cubic diamond (carbon), Si-B pair (Si(C)–B(C)), charge +1, C3v symmetry, atom: the defect's B, with 3 C and 1 Si as neighbours; RPBE at r2SCAN's lattice; Einstein frequency along the stiffest axis (all other atoms fixed): 1025 1/cm
hafnium silicate (I41/amd), Ni at the Hf position, energetically preferred configuration in each charge state; HSE (remark: the supercell may bias an open shell's anisotropy; not checked against measurements); minimum eigenvalue of the elastic dipole tensor P(q = -1), electron chemical potential at the VBM (positive for a defect that expands the host): -6.8 eV; intermediate principal component of the defect elastic dipole in charge state -1, Fermi energy at the valence-band maximum, positive for a defect that expands the host: -5.0 eV; elastic dipole tensor, max. principal value (q = -1, EF at VBM, > 0 for expansion): 0.3 eV
the reaction Rh(CH2CHCHCH2)(Cp)* → Rh(CH2CHCCH2)(Cp)* + H* on Rh(111) precovered with 10.2 O per nm², 1.57 nm² cell; optB88-vdW//rev-vdW-DF2 (remark: the same calculation in rev-vdW-DF2 missed its lab check on clean surfaces' barriers; it binds differently on the clean surface); ΔETS relative to the clean surface (gas-phase reference for both): 1.57 eV
BiSbTe3 (P2/m), Sc at the Bi position, ordered alloy; HSE (remark: this method missed its lab check); only thermodynamically stable charge state: 0.00 e
Nb4N3 (I4/mmm), Li interstitial migration; PBEsol on r2SCAN geometries (remark: not checked against measurements); migration barrier within the (001) plane: 1.94 eV; migration barrier in all three dimensions: 2.40 eV; dissolution energy of Li at the rate-limiting saddle point (reference: bulk lithium): 5.16 eV
post-reaction complex for the gas-phase ligand metathesis NiCl2 + Zn(C2H5)2 → Ni(C2H5)Cl + Zn(C2H5)Cl, triplet spin state; PBE0-D3(BJ)//ωB97X-D3(BJ) (remark: not checked against measurements); relative enthalpy at 298 K (vs. separated reactants): -139.3 kJ/mol
β-Ga2O3 (C2/m), Ti on Ga's site next to a vacancy of O, on the Ga site with 6 O neighbours at a mean 2.00 Å and the O site with 3 Ga neighbours at a mean 1.87 Å, net spin 0 μB at charge +1 and 1 μB at charge 0; HSE (remark: the pair isn't bound at some charges; such energies were too low in their lab check); optical ionization energy (vertical) for electron detrapping from charge 0: 1.97 eV
α-Ga2O3 (R-3c) with Sn on 1.56% of the Ga sites (6.5×10²⁰ cm⁻³), periodic array of neutral dopants, at the undoped r2SCAN lattice, no spin-orbit coupling; TASK on r2SCAN geometries (remark: the same calculation in HSE06 missed its lab check); calculated Eg(doped) − Eg(undoped), taken between host-like band edges: -0.066 eV